Computed values

* CH5NO2 (space group Pc, no. 7), P = 1 GPa: DFT-LDA computed smallest direct gap 4.519 eV
* gray As, -2.4% equibiaxial strain in (0001): r²SCAN+D3(BJ) lowest optical phonon at the zone centre (negative if imaginary) 218.7 cm⁻¹
* Sc2Au2In3 (space group C2/m): PET-MAD-S 1.6 (machine-learned potential) bulk modulus 80 GPa
* HgZn3Se4 (space group I-42m): PET-MAD-S 1.6 (machine-learned potential) elastic constant C44 33.96 GPa, Poisson's ratio (Hill average) 0.310, longitudinal speed of sound in a polycrystal 3.850 km/s, transverse speed of sound in a polycrystal 2.020 km/s, elastic Debye temperature 232.2 K
* wurtzite GeC, (0001) biaxial strain, ε∥ = -2.25%, ε⊥ = 0: DFT (PBEsol) static dielectric constant 10.6
* Ba2Al2O5 (space group P4/mmm, no. 123), P = 10 GPa: vdW-DF2 (remark: doubtful) mean electron effective mass 0.70 m_e
* Mg3Y4Co2 (space group P2/m, no. 10), +0.75% uniaxial deformation along [100]: SevenNet-0 (machine-learned potential) energy relative to the unstrained cell 0.178 meV/atom, uniaxial stress, positive in tension 0.305 GPa
* TaWTi2C4 (space group C2/m, no. 12): PET-OMat-S (machine-learned potential) volume 10.5 Å³/atom
* Zn3P2O8 (space group P-1, no. 2), -2.25% uniaxial deformation along [010]: r²SCAN+D4 hole mass (harmonic mean over directions) 1.699 m_e, energy relative to the unstrained cell 1.316 meV/atom, uniaxial stress, positive in tension -1.673 GPa
* Zr3FeCu (space group Fmmm, no. 69): r2SCAN meta-GGA formation energy 0.00 eV/atom
* HgMoF6 (space group R-3m, no. 166): r²SCAN+rVV10 computed band gap 0.56 eV
* NbRuCoPt (space group Pmmm): PET-OMat-S (machine-learned potential) lowest optical phonon at the zone centre (negative if imaginary) 116.9 cm⁻¹
* W5AlN6 (space group P3m1, no. 156): SCAN density of states within about 0.4 eV of the Fermi level 0.536 states/eV per atom
* La2YAlO6 (space group R-3, no. 148): SevenNet-0 (machine-learned potential) bulk modulus 132 GPa
* BaAg2Ga (space group R-3m): r2SCAN meta-GGA volume 26.5 Å³/atom
* Hf3CoNi2Si3 (space group P3m1, no. 156): DFT (PBEsol) density of states within about 0.2 eV of the Fermi level 0.581 states/eV per atom
* BaGaSiF (space group P4/nmm, no. 129): PET-MAD-S 1.6 (machine-learned potential) elastic constant C44 28.28 GPa, Poisson's ratio (Hill average) 0.308, longitudinal speed of sound in a polycrystal 4.133 km/s, transverse speed of sound in a polycrystal 2.179 km/s, elastic Debye temperature 259.3 K
* β-SnS, +1% equibiaxial strain in (001): DFT (PBEsol) energy relative to the unstrained cell 0.950 meV/atom, mean in-plane stress, positive in tension 0.705 GPa
* Rh4CuAl3 (space group R-3m): PET-MAD-S 1.6 (machine-learned potential) formation energy -0.91 eV/atom
* LaAu2Li2 (space group I4/mmm, no. 139), -0.8% equibiaxial strain in (001): r2SCAN meta-GGA volume 21.0 Å³/atom
* H2MgF4 (space group C2/m, no. 12): r²SCAN+D3(BJ) formation energy -2.52 eV/atom
* C30H18 (space group C2/c, no. 15), P = 4 GPa: non-SCC DFTB+LJ (tight binding) computed band gap 1.62 eV
* SrAuSi2 (space group Cmcm, no. 63): DFT (PBEsol) density of states within about 0.2 eV of the Fermi level 0.365 states/eV per atom
* MgGeO3 (space group P21/m), at 3 GPa: OFR2 mean electron effective mass 0.37 m_e
* NaCl-type NpSe: PET-OMat-S (machine-learned potential) volume 24.5 Å³/atom
* PbGeTe6 (space group P4/mmm, no. 123): DFT (PBEsol) density of states within about 0.2 eV of the Fermi level 0.401 states/eV per atom
* NbWB2 (space group Amm2, no. 38): DFT (PBEsol) volume 10.7 Å³/atom
* Ti3GaN2 (space group P6_3/mmc, no. 194), P = 5 GPa: r2SCAN meta-GGA lattice constant a 2.973 Å, lattice constant c 17.98 Å, density 5.823 g/cm³, mean distance to the nearest neighbour 2.178 Å, shortest distance from Ga to its first shell of neighbours 2.735 Å, longest distance from Ga to its first shell of neighbours 2.973 Å
* GdAgS2 (space group R-3m, no. 166): DFT (PBEsol) formation energy -1.32 eV/atom
* Zr4Co3NiSi4 (space group Pm, no. 6), sheared by +1.5% between the [010] and [001] axes: PET-MAD-S 1.6 (machine-learned potential) energy relative to the unstrained cell 1.056 meV/atom, shear stress 1.548 GPa
* CoGeF4 (space group C2/c, no. 15): HSE06 hybrid DFT (remark: doubtful: it includes the strain energy of another functional's geometry) formation energy -2.22 eV/atom
* ordered HgS0.25Se0.75 (space group Pmm2, no. 25): PET-OMat-S+D3(BJ) (machine-learned potential) volume 28.6 Å³/atom